DFT results

formula  symmetry  system  theory  remark  polycrystalline P-wave velocity [km s⁻¹]  transverse wave speed cT in a polycrystalline solid [km s⁻¹]  Debye temperature derived from elastic moduli [K]  experiment
GaSb  No. 216  lattice fixed to that of InSb  LDA  doubtful  3.281  2.261  226.1  unstrained GaSb (zincblende, F-43m): Debye temperature 266 K (300 K)
vacancy-ordered double perovskite WCs₂Cl₆  -  -  MACE-MPA-0 (machine-learned potential)  -  1.705  1.014  103.3  -
Be₃CdTe₄  No. 215  -  SevenNet-l3i5 (machine-learned potential)  -  3.772  2.058  230.1  -
LiMoTa₂  No. 225  -  PET-OMAD-S (machine-learned potential)  -  4.443  2.128  284.6  -
Al₂V₃N  No. 213  -  PET-OMat-S (machine-learned potential)  -  8.220  4.792  688.7  -
AuCu3-type Bi₃La  -  -  PET-OMat-S (machine-learned potential)  -  2.852  1.489  156.8  -
MnCo3  Pm-3m  -  SevenNet-0 (machine-learned potential)  -  4.596  2.570  388.7  -
zinc-blende AlN  -  -  AM05  -  10.54  6.066  916.4  AlN (P63mc): transverse speed of sound 6.27 km/s (typical polycrystalline ceramic, density 3.23 g/cm3), Debye temperature 950 K; AlN (wurtzite, P63mc): longitudinal speed of sound 10127 m/s
MgYAuCd  F-43m  -  PET-OMat-S (machine-learned potential)  -  3.409  1.567  188.1  -
rock-salt GeS  No. 225  -  LDA  -  5.777  3.541  435.8  -
Ge₃Si₇  No. 8  -  LDA  -  7.097  4.232  510.9  -
RhMn  Pm-3m  -  MACE-MPA-0 (machine-learned potential)  -  5.650  2.896  399.2  -
NaBeAs  F-43m  -  PBE  -  4.985  2.576  335.6  -
LiAlPtSn  F-43m  -  PET-MAD-S 1.6 (machine-learned potential)  -  3.582  1.158  155.4  -
spinel Co3Se4  Fd-3m  -  MACE-MPA-0 (machine-learned potential)  -  4.723  2.360  303.8  -
PbSnSr₆O₂  No. 225  lattice fixed to that of Ca₆SnPbO₂  PBE  -  5.179  2.987  347.2  -